The point defect O_N in InAl3N4 (#8) (Wyckoff position 2a at (0.42, 0, 0.73), chemical potentials set by the host's decomposition phases) was studied in r2SCAN with HSE06 band edges (remark: further charges may be stable), where its defect formation energy of the +1 charge state for EF at the valence band edge equals -1.65 eV.